Computed values

V₇Co (space group #229), Ti_V (next to 8 V), 1-in-28 replacement by PET-OMat-S (machine-learned potential) → substitutional energy 0.43 eV
OsSi (space group #221), Ru_Os, 1-in-16 replacement by rMS-RPBEl → substitutional energy -0.67 eV
GdIrIn (space group P31m), Pd substituting for Ir (next to 6 Gd and 3 In), 1 in 9 by GGA-PBEsol → substitutional energy -0.50 eV
YAgZrS₄ (space group #74), Br_S (next to 1 Ag, 2 Y and 1 Zr), 1-in-16 replacement by GGA-PBEsol → substitutional energy -0.06 eV
zinc-blende Si₀.₅Ge₀.₅, S_Ge, 1-in-27 replacement by GGA-PBEsol (remark: doubtful) → substitutional energy 0.99 eV
In₆GaPAs₆ (space group #44), Sn_In (site 4 of 6), 1-in-12 replacement by r²SCAN → substitutional energy 1.25 eV
GeC (space group #156), N_C (site 4 of 5), 1-in-15 replacement by r²SCAN → substitutional energy 0.66 eV
γ-Ti₃O₅, Li_Ti (site 2 of 2), 1-in-12 replacement by r²SCAN → substitutional energy 0.07 eV